Q: What does DFT (r2SCAN) give for Al₃Ag₆Sr₂ (R-3c, No. 167)?
A: The volume is 21 Å3/atom.

Q: What does DFT (r2SCAN) give for Al₄CoSc₅ (P4/mmm, No. 123)?
A: The average Bader volume of Sc is 12.2 Å³, the average Bader volume of Co is 22.1 Å³ and the average Bader volume of Al is 25.6 Å³.

Task: estimate the DFT (r2SCAN) result for Cu₄CaSi₃ (P4/mmm, No. 123).
Answer: ħω_p 6.06 eV, rms electron group velocity at E_F 7.91 ×10⁵ m/s, ρ_0λ product 10.9 ×10⁻¹⁶ Ω m², ω_p,min 5.48 eV, ħω_p (max) 6.34 eV and ρλ product along the best axis 10.3 ×10⁻¹⁶ Ω m²

Q: What does DFT (r2SCAN) give for Ta₂Y₂C₃ (C2/m, No. 12)?
A: The N(E_F) with SOC is 0.36 per eV per atom and the E_coh (SOC) is 7.16 eV/atom.

Q: What does DFT (r2SCAN) give for MgY₈ (Fmmm, No. 69)?
A: The modulus of elasticity in shear is 19.6 GPa, the E is 50.2 GPa, the Poisson's ratio ν is 0.28, the density is 4.16 g/cm3, the K is 38.5 GPa and the elastic anisotropy index Aᵁ is 2.7.

Q: What does DFT (r2SCAN) give for TiRh5P (P4/mmm)?
A: The heat of formation is -0.7 eV/atom.

Q: What does r2SCAN+U give for Ni₃CuCs₂F₁₂ (R-3m, No. 166)?
A: The net magnetic moment μ is 0.2 μ_B/atom.

Task: estimate the r2SCAN+rVV10 result for C₉H₁₀N₄O₂S (P-1, No. 2).
Answer: conduction-band effective mass 8.60 m₀